Calculated properties

Sc2TeS2 (Immm, #71)
functional: HSE06+D3
cell volume per atom: 23.8 Å3/atom

GaTi3C (Pm-3m, #221)
functional: r2SCAN
cell volume per atom: 14.2 Å3/atom